tetragonal BeSnP2 (I-42d); a thermal average over PBEsol's bands (fitted to HSE06's, with spin-orbit coupling); holes' conductivity mass on HSE06's bands 0.409 mₑ